Relaxed structures from a DFT study of interstitial He at the 30° Shockley partial in Ge (Fd-3m)

They can include metastable forms and reference structures, such as a clean host or a free molecule. Learned potentials proposed many of the starting structures, and made any amorphous part.

The defect in the dipole's cell (Ge576He, charge -2), relaxed in r2SCAN:
577
Lattice="21.4749 -19.7064 0.976 20.3655 19.7064 -0.8394 0 0 16.0607" pbc="T T T"
Ge 12.514 9.424 -0.334
Ge 28.769 10.253 -0.279
Ge 17.222 6.145 -0.156
Ge 26.491 6.963 -0.195
Ge 26.47 9.412 -0.198
Ge 14.852 10.239 -0.204
Ge 14.882 12.709 -0.182
Ge 21.94 2.86 -0.053
Ge 17.277 3.686 -0.086
Ge 24.242 3.686 -0.085
Ge 24.186 6.14 -0.137
Ge 19.543 6.96 -0.129
Ge 19.525 9.418 -0.14
Ge 21.844 10.235 -0.139
Ge 21.853 12.693 -0.107
Ge 17.221 13.521 -0.113
Ge 24.168 13.514 -0.138
Ge 24.206 15.971 -0.068
Ge 17.286 15.983 -0.029
Ge 19.624 16.811 -0.008
Ge 19.742 -0.417 0.086
Ge 15.196 0.405 0.08
Ge 22.04 0.405 0.058
Ge 12.932 -0.431 0.167
Ge 12.968 -2.901 0.295
Ge 26.885 -2.863 0.252
Ge 29.329 -6.945 0.417
Ge 10.745 -6.302 0.463
Ge 31.664 -6.086 0.53
Ge 10.739 -3.895 0.464
Ge 31.67 -3.593 0.453
Ge 8.409 -7.023 0.587
Ge 6.141 -2.896 0.707
Ge 34.049 -2.838 0.915
Ge 6.199 -0.412 0.88
Ge 3.944 0.427 0.979
Ge 41.293 -0.424 1.115
Ge 39.008 0.419 1.177
Ge 4.227 2.886 1.193
Ge 6.594 3.687 1.271
Ge 34.314 -0.387 1.407
Ge 6.645 6.154 1.363
Ge 34.561 3.768 1.497
Ge 34.583 6.207 1.541
Ge 8.993 6.942 1.579
Ge 11.345 10.272 1.646
Ge 32.26 2.991 1.716
Ge 29.956 7.009 1.668
Ge 29.942 9.448 1.695
Ge 9.597 -0.652 1.801
Ge 11.434 2.809 1.759
Ge 13.751 3.67 1.845
Ge 27.71 3.701 1.847
Ge 13.709 6.135 1.754
Ge 27.665 6.154 1.798
Ge 16.037 6.96 1.836
Ge 16.029 9.424 1.816
Ge 25.312 10.228 1.821
Ge 25.313 12.677 1.848
Ge 18.457 2.863 1.944
Ge 25.417 2.866 1.92
Ge 20.768 3.681 1.945
Ge 20.71 6.137 1.887
Ge 23.023 6.956 1.873
Ge 23.001 9.41 1.864
Ge 18.357 10.239 1.865
Ge 18.376 12.701 1.896
Ge 20.702 13.519 1.911
Ge 30.105 -0.388 1.991
Ge 25.55 0.41 2.004
Ge 20.756 15.978 1.99
Ge 23.077 16.808 1.966
Ge 16.283 -0.42 2.14
Ge 23.25 -0.417 2.052
Ge 11.746 0.384 2.149
Ge 18.583 0.408 2.093
Ge 18.761 -16.815 2.192
Ge 21.082 -15.986 2.167
Ge 21.136 -13.527 2.244
Ge 21.065 -3.69 2.203
Ge 16.418 -2.876 2.228
Ge 23.376 -2.871 2.204
Ge 16.523 -12.687 2.307
Ge 23.461 -12.708 2.259
Ge 16.524 -10.238 2.332
Ge 23.479 -10.247 2.288
Ge 18.834 -9.419 2.289
Ge 25.808 -9.432 2.337
Ge 18.812 -6.965 2.277
Ge 25.799 -6.967 2.314
Ge 21.124 -6.146 2.263
Ge 14.126 -3.712 2.299
Ge 28.085 -3.676 2.302
Ge 14.171 -6.166 2.351
Ge 28.127 -6.141 2.397
Ge 9.581 -3.009 2.439
Ge 30.404 -2.815 2.387
Ge 32.261 0.637 2.377
Ge 30.492 -10.278 2.506
Ge 11.894 -9.46 2.457
Ge 11.88 -7.022 2.483
Ge 32.844 -6.948 2.574
Ge 7.254 -6.218 2.615
Ge 7.277 -3.779 2.66
Ge 35.195 -6.164 2.795
Ge 7.571 0.376 2.803
Ge 35.251 -3.698 2.895
Ge 37.617 -2.894 2.969
Ge 2.83 -0.426 2.981
Ge 0.545 0.417 3.043
Ge 37.913 -0.437 3.189
Ge 35.665 0.41 3.314
Ge 7.796 2.827 3.258
Ge 35.7 2.894 3.454
Ge 10.172 6.079 3.623
Ge 33.427 7.013 3.568
Ge 10.166 3.583 3.694
Ge 31.098 3.884 3.686
Ge 31.091 6.291 3.688
Ge 12.507 6.939 3.734
Ge 12.514 9.423 3.683
Ge 28.786 10.236 3.734
Ge 26.503 6.968 3.816
Ge 26.476 9.418 3.815
Ge 14.851 10.241 3.814
Ge 14.876 12.713 3.842
Ge 14.947 2.854 3.895
Ge 28.868 2.892 3.851
Ge 17.269 3.679 3.932
Ge 24.251 3.684 3.927
Ge 17.215 6.14 3.861
Ge 24.197 6.139 3.875
Ge 19.537 6.957 3.887
Ge 19.524 9.417 3.874
Ge 21.843 10.236 3.875
Ge 21.86 12.695 3.905
Ge 17.216 13.521 3.91
Ge 24.178 13.515 3.874
Ge 24.227 15.974 3.942
Ge 28.907 0.422 3.969
Ge 21.948 2.862 3.96
Ge 17.275 15.982 4
Ge 19.611 16.809 4.016
Ge 19.792 -0.414 4.088
Ge 26.64 -0.413 4.062
Ge 15.069 0.402 4.129
Ge 22.09 0.408 4.059
Ge 22.215 -16.818 4.166
Ge 17.635 -15.976 4.226
Ge 24.553 -15.989 4.187
Ge 17.591 -3.695 4.233
Ge 24.557 -3.694 4.234
Ge 19.893 -2.869 4.201
Ge 12.763 -0.458 4.245
Ge 17.671 -13.52 4.294
Ge 24.616 -13.528 4.269
Ge 19.985 -12.7 4.263
Ge 26.955 -12.715 4.337
Ge 19.992 -10.242 4.292
Ge 22.312 -9.426 4.293
Ge 15.344 -6.973 4.345
Ge 22.292 -6.967 4.279
Ge 24.613 -6.152 4.306
Ge 17.649 -6.149 4.287
Ge 12.969 -2.904 4.318
Ge 26.872 -2.862 4.27
Ge 13.066 -10.264 4.432
Ge 26.984 -10.245 4.358
Ge 15.365 -9.422 4.35
Ge 29.336 -6.946 4.431
Ge 29.323 -9.43 4.486
Ge 10.698 -6.173 4.488
Ge 31.674 -6.089 4.54
Ge 10.681 -3.71 4.497
Ge 31.691 -3.596 4.461
Ge 8.406 -7.024 4.603
Ge 6.185 -2.925 4.713
Ge 6.397 -0.46 4.826
Ge 34.079 -2.855 4.899
Ge 4.096 0.408 4.944
Ge 32.313 0.64 4.931
Ge 41.236 -0.426 5.181
Ge 4.25 2.877 5.197
Ge 34.452 -0.421 5.275
Ge 38.954 0.416 5.258
Ge 6.609 3.678 5.267
Ge 6.654 6.148 5.368
Ge 34.583 3.781 5.481
Ge 32.289 2.994 5.596
Ge 34.59 6.217 5.55
Ge 8.999 6.94 5.59
Ge 29.95 7.018 5.735
Ge 29.941 9.454 5.738
Ge 11.344 10.273 5.662
Ge 11.402 2.792 5.789
Ge 13.698 6.123 5.774
Ge 27.658 6.159 5.82
Ge 16.027 9.417 5.83
Ge 25.31 10.225 5.836
Ge 30.256 -0.369 5.899
Ge 25.41 2.868 5.943
Ge 13.733 3.652 5.866
Ge 27.701 3.707 5.856
Ge 20.712 6.138 5.898
Ge 16.03 6.951 5.853
Ge 23.025 6.955 5.882
Ge 23 9.409 5.877
Ge 18.357 10.233 5.88
Ge 18.381 12.694 5.909
Ge 25.307 12.673 5.869
Ge 20.707 13.517 5.923
Ge 18.462 2.864 5.955
Ge 20.771 3.682 5.957
Ge 20.766 15.976 5.999
Ge 23.09 16.809 5.973
Ge 16.32 -0.422 6.104
Ge 23.222 -0.418 6.1
Ge 18.609 0.409 6.073
Ge 25.512 0.413 6.068
Ge 18.753 -16.816 6.217
Ge 21.076 -15.984 6.191
Ge 21.062 -3.69 6.221
Ge 16.422 -2.877 6.234
Ge 23.371 -2.872 6.222
Ge 21.132 -13.525 6.263
Ge 16.53 -12.681 6.316
Ge 23.457 -12.702 6.278
Ge 16.525 -10.233 6.347
Ge 23.48 -10.241 6.304
Ge 18.836 -9.417 6.306
Ge 18.81 -6.963 6.297
Ge 25.806 -6.959 6.328
Ge 21.122 -6.146 6.282
Ge 14.133 -3.716 6.32
Ge 28.102 -3.659 6.312
Ge 11.575 0.36 6.273
Ge 11.894 -9.463 6.444
Ge 25.81 -9.425 6.354
Ge 11.885 -7.027 6.446
Ge 14.177 -6.168 6.359
Ge 28.138 -6.13 6.407
Ge 30.434 -2.799 6.388
Ge 30.492 -10.28 6.521
Ge 32.837 -6.947 6.593
Ge 7.247 -6.224 6.636
Ge 9.547 -2.997 6.589
Ge 7.254 -3.787 6.708
Ge 35.183 -6.156 6.819
Ge 35.229 -3.685 6.924
Ge 2.901 -0.424 6.94
Ge 7.386 0.413 6.929
Ge 37.589 -2.885 6.992
Ge 0.617 0.417 7.016
Ge 37.747 -0.416 7.247
Ge 9.526 -0.645 7.264
Ge 7.76 2.847 7.292
Ge 35.445 0.45 7.371
Ge 35.654 2.916 7.475
Ge 10.164 6.083 7.642
Ge 33.429 7.015 7.581
Ge 10.147 3.59 7.717
Ge 31.151 3.706 7.683
Ge 31.136 6.167 7.694
Ge 12.514 9.423 7.697
Ge 12.501 6.94 7.75
Ge 26.49 6.965 7.833
Ge 26.47 9.414 7.831
Ge 14.852 10.238 7.826
Ge 28.769 10.254 7.751
Ge 14.881 12.709 7.85
Ge 29.066 0.45 7.922
Ge 14.963 2.854 7.906
Ge 28.864 2.896 7.858
Ge 17.277 3.686 7.944
Ge 24.24 3.687 7.943
Ge 17.222 6.145 7.875
Ge 24.185 6.14 7.892
Ge 19.543 6.959 7.902
Ge 19.525 9.418 7.89
Ge 21.845 10.234 7.892
Ge 21.854 12.693 7.924
Ge 17.221 13.52 7.917
Ge 24.168 13.513 7.892
Ge 26.76 -0.409 8.044
Ge 21.939 2.861 7.976
Ge 17.285 15.982 8.003
Ge 24.207 15.97 7.963
Ge 19.624 16.81 8.023
Ge 19.74 -0.417 8.114
Ge 15.197 0.405 8.111
Ge 22.037 0.405 8.085
Ge 22.232 -16.817 8.174
Ge 17.611 -15.982 8.246
Ge 24.568 -15.99 8.191
Ge 24.563 -3.687 8.246
Ge 19.884 -2.871 8.217
Ge 12.932 -0.431 8.198
Ge 17.659 -13.523 8.311
Ge 24.623 -13.529 8.277
Ge 19.977 -12.703 8.28
Ge 26.963 -12.723 8.346
Ge 19.992 -10.244 8.308
Ge 22.312 -9.425 8.309
Ge 22.297 -6.965 8.294
Ge 17.637 -6.148 8.305
Ge 24.62 -6.147 8.319
Ge 17.582 -3.693 8.25
Ge 12.968 -2.901 8.325
Ge 26.885 -2.862 8.281
Ge 26.986 -10.25 8.371
Ge 13.049 -10.245 8.448
Ge 15.359 -9.428 8.367
Ge 15.332 -6.978 8.363
Ge 29.329 -6.945 8.448
Ge 29.322 -9.43 8.5
Ge 10.746 -6.301 8.493
Ge 10.739 -3.895 8.495
Ge 31.67 -3.589 8.486
Ge 8.409 -7.023 8.617
Ge 31.664 -6.085 8.56
Ge 6.142 -2.896 8.738
Ge 34.04 -2.835 8.931
Ge 6.201 -0.412 8.912
Ge 3.946 0.427 9.011
Ge 41.294 -0.425 9.148
Ge 39.009 0.418 9.211
Ge 4.228 2.886 9.224
Ge 6.595 3.687 9.302
Ge 34.269 -0.385 9.389
Ge 6.645 6.153 9.394
Ge 34.559 3.771 9.525
Ge 34.582 6.209 9.57
Ge 8.993 6.942 9.61
Ge 32.253 3.005 9.738
Ge 29.954 7.013 9.699
Ge 29.941 9.451 9.726
Ge 11.345 10.272 9.676
Ge 9.598 -0.652 9.832
Ge 11.434 2.808 9.789
Ge 13.709 6.135 9.784
Ge 27.662 6.16 9.827
Ge 16.028 9.425 9.847
Ge 25.413 2.868 9.949
Ge 13.752 3.669 9.875
Ge 27.704 3.708 9.874
Ge 20.71 6.137 9.918
Ge 16.037 6.96 9.867
Ge 23.023 6.956 9.903
Ge 23.001 9.41 9.894
Ge 18.357 10.239 9.896
Ge 25.312 10.228 9.851
Ge 18.375 12.7 9.927
Ge 25.314 12.677 9.879
Ge 20.702 13.519 9.942
Ge 30.085 -0.39 10.013
Ge 25.537 0.412 10.029
Ge 18.457 2.863 9.974
Ge 20.768 3.681 9.976
Ge 20.756 15.978 10.021
Ge 23.077 16.807 9.996
Ge 23.241 -0.417 10.079
Ge 18.583 0.408 10.124
Ge 18.761 -16.816 10.222
Ge 21.083 -15.986 10.198
Ge 21.063 -3.69 10.232
Ge 23.373 -2.871 10.232
Ge 16.284 -0.42 10.171
Ge 11.747 0.384 10.18
Ge 21.136 -13.527 10.274
Ge 16.523 -12.686 10.337
Ge 23.461 -12.708 10.29
Ge 23.479 -10.247 10.318
Ge 18.834 -9.419 10.319
Ge 18.811 -6.965 10.308
Ge 25.798 -6.967 10.344
Ge 21.123 -6.146 10.293
Ge 14.126 -3.712 10.329
Ge 28.082 -3.676 10.332
Ge 16.418 -2.876 10.258
Ge 16.523 -10.237 10.362
Ge 25.807 -9.432 10.367
Ge 14.171 -6.165 10.382
Ge 28.126 -6.142 10.427
Ge 30.399 -2.814 10.419
Ge 32.235 0.648 10.365
Ge 30.491 -10.279 10.537
Ge 11.894 -9.459 10.488
Ge 11.88 -7.021 10.514
Ge 9.581 -3.009 10.47
Ge 32.843 -6.949 10.603
Ge 7.255 -6.218 10.646
Ge 7.278 -3.78 10.691
Ge 35.191 -6.16 10.823
Ge 7.572 0.376 10.835
Ge 35.241 -3.693 10.92
Ge 37.609 -2.894 10.997
Ge 2.829 -0.427 11.012
Ge 0.545 0.416 11.074
Ge 37.892 -0.435 11.212
Ge 35.634 0.403 11.315
Ge 7.796 2.827 11.289
Ge 35.694 2.887 11.48
Ge 33.426 7.012 11.598
Ge 10.166 3.583 11.725
Ge 31.094 3.886 11.715
Ge 10.172 6.079 11.653
Ge 31.089 6.292 11.718
Ge 12.514 9.424 11.713
Ge 12.507 6.939 11.764
Ge 26.502 6.969 11.848
Ge 26.476 9.419 11.847
Ge 14.85 10.244 11.843
Ge 28.787 10.236 11.767
Ge 14.948 2.855 11.926
Ge 28.86 2.9 11.876
Ge 17.215 6.14 11.892
Ge 24.197 6.139 11.906
Ge 19.537 6.957 11.918
Ge 19.524 9.417 11.904
Ge 21.844 10.236 11.906
Ge 14.873 12.717 11.871
Ge 21.86 12.695 11.936
Ge 17.214 13.522 11.94
Ge 24.178 13.515 11.905
Ge 28.874 0.432 11.974
Ge 21.948 2.862 11.99
Ge 17.27 3.679 11.963
Ge 24.25 3.684 11.958
Ge 17.271 15.983 12.028
Ge 24.227 15.974 11.972
Ge 19.608 16.809 12.045
Ge 19.791 -0.414 12.119
Ge 26.619 -0.415 12.086
Ge 22.089 0.408 12.091
Ge 22.215 -16.818 12.196
Ge 24.553 -15.989 12.217
Ge 19.893 -2.869 12.231
Ge 15.07 0.402 12.16
Ge 17.63 -15.98 12.254
Ge 17.668 -13.523 12.323
Ge 24.616 -13.528 12.299
Ge 19.983 -12.702 12.293
Ge 19.991 -10.244 12.322
Ge 22.31 -9.427 12.323
Ge 22.29 -6.969 12.309
Ge 24.611 -6.154 12.336
Ge 17.648 -6.149 12.318
Ge 17.591 -3.696 12.263
Ge 24.552 -3.695 12.263
Ge 12.97 -2.904 12.349
Ge 26.864 -2.862 12.298
Ge 12.763 -0.458 12.276
Ge 26.955 -12.716 12.367
Ge 26.983 -10.246 12.388
Ge 15.365 -9.422 12.381
Ge 15.344 -6.973 12.375
Ge 13.066 -10.264 12.463
Ge 29.322 -9.43 12.516
Ge 29.334 -6.947 12.461
Ge 10.698 -6.173 12.519
Ge 10.682 -3.71 12.528
Ge 31.686 -3.598 12.492
Ge 8.406 -7.024 12.635
Ge 31.672 -6.09 12.57
Ge 6.185 -2.925 12.743
Ge 34.073 -2.853 12.93
Ge 6.398 -0.46 12.857
Ge 32.288 0.632 12.918
Ge 4.096 0.408 12.974
Ge 41.226 -0.425 13.208
Ge 4.25 2.877 13.227
Ge 34.435 -0.415 13.292
Ge 38.94 0.416 13.282
Ge 6.609 3.678 13.297
Ge 6.654 6.148 13.398
Ge 34.578 3.773 13.509
Ge 32.284 2.979 13.619
Ge 34.588 6.21 13.579
Ge 8.999 6.94 13.62
Ge 11.344 10.274 13.692
Ge 11.402 2.792 13.82
Ge 13.698 6.124 13.804
Ge 29.952 7.014 13.768
Ge 29.942 9.451 13.77
Ge 30.214 -0.371 13.882
Ge 13.733 3.652 13.896
Ge 27.701 3.706 13.888
Ge 20.713 6.138 13.929
Ge 27.658 6.159 13.852
Ge 16.03 6.952 13.883
Ge 23.025 6.955 13.914
Ge 16.026 9.418 13.86
Ge 23 9.409 13.907
Ge 18.357 10.234 13.91
Ge 25.31 10.225 13.867
Ge 18.38 12.695 13.938
Ge 25.307 12.673 13.9
Ge 18.462 2.864 13.986
Ge 25.41 2.868 13.974
Ge 20.772 3.682 13.988
Ge 20.707 13.518 13.953
Ge 20.764 15.977 14.028
Ge 23.088 16.809 14.002
Ge 16.321 -0.422 14.135
Ge 23.222 -0.418 14.133
Ge 18.611 0.409 14.105
Ge 25.513 0.413 14.103
Ge 18.749 -16.817 14.246
Ge 21.073 -15.985 14.22
Ge 21.13 -13.526 14.293
Ge 16.527 -12.684 14.346
Ge 23.455 -12.704 14.308
Ge 23.478 -10.243 14.334
Ge 18.835 -9.419 14.336
Ge 18.809 -6.965 14.328
Ge 21.121 -6.147 14.312
Ge 21.061 -3.691 14.251
Ge 28.091 -3.664 14.338
Ge 16.423 -2.877 14.264
Ge 23.37 -2.872 14.253
Ge 11.575 0.36 14.303
Ge 16.524 -10.235 14.377
Ge 25.808 -9.427 14.384
Ge 25.803 -6.962 14.358
Ge 14.177 -6.168 14.39
Ge 28.134 -6.134 14.437
Ge 14.133 -3.716 14.35
Ge 30.416 -2.803 14.41
Ge 11.895 -9.464 14.475
Ge 11.885 -7.028 14.476
Ge 30.492 -10.28 14.551
Ge 32.837 -6.947 14.623
Ge 9.547 -2.997 14.619
Ge 7.247 -6.224 14.667
Ge 7.254 -3.787 14.739
Ge 35.182 -6.153 14.849
Ge 35.228 -3.682 14.957
Ge 37.588 -2.884 15.022
Ge 2.898 -0.424 14.968
Ge 0.612 0.417 15.042
Ge 7.386 0.413 14.959
Ge 9.526 -0.645 15.295
Ge 37.738 -0.414 15.274
Ge 7.76 2.848 15.323
Ge 35.435 0.447 15.405
Ge 35.652 2.913 15.505
He 32.312 -0.685 15.636
Ge 33.43 7.011 15.612
Ge 10.147 3.59 15.748
Ge 31.156 3.692 15.716
Ge 10.163 6.083 15.673
Ge 31.14 6.156 15.725
Ge 12.501 6.94 15.781
Ge 29.076 0.445 15.948
Ge 14.963 2.854 15.937
Ge 28.866 2.891 15.888
Ge 26.768 -0.41 16.077
Ge 22.23 -16.817 16.203
Ge 24.566 -15.991 16.221
Ge 19.884 -2.871 16.249
Ge 17.609 -15.984 16.275
Ge 17.658 -13.525 16.341
Ge 24.623 -13.529 16.307
Ge 19.976 -12.704 16.31
Ge 19.992 -10.245 16.338
Ge 22.312 -9.425 16.34
Ge 22.297 -6.966 16.324
Ge 17.637 -6.149 16.335
Ge 24.62 -6.148 16.35
Ge 17.583 -3.693 16.281
Ge 24.563 -3.688 16.277
Ge 26.962 -12.723 16.377
Ge 26.985 -10.251 16.401
Ge 15.359 -9.429 16.397
Ge 15.332 -6.979 16.394
Ge 13.049 -10.248 16.479
Ge 29.322 -9.43 16.53
